DFT results

## free-standing graphene sheet with a six-atom vacancy (one ring), N substituted at its 6 edge sites and one O2 molecule on top, at the bottom of the physisorption potential well
r²SCAN+rVV10 results
center-of-mass height h_COM measured from the sheet midplane: 2.16 Å
lateral offset d∥ of the centre of mass relative to the defect centre: 0.05 Å
acute angle between the molecule's axis and the sheet's normal: 88 degrees
molecular Bader charge: -0.02 e
minimum O(molecule)–N(membrane) separation: 3.11 Å
O-O bond length in the molecule: 1.223 Å

## H2O/h-BN (single molecule, free-standing monolayer, vacancy of one N and its three neighbours, 6 rim atoms replaced by O), at the maximum of the minimum-energy path through the sheet
r²SCAN+rVV10 results
center-of-mass height h_COM measured from the sheet midplane: 0.01 Å
lateral offset d∥ of the centre of mass relative to the defect centre: 0.03 Å
acute angle between the line from the molecule's O to the mean of its H and the sheet's normal: 89 degrees
molecular Bader charge: -0.03 e
minimum H(molecule)–O(membrane) separation: 1.86 Å
shortest distance from the molecule's O to the sheet's O: 2.53 Å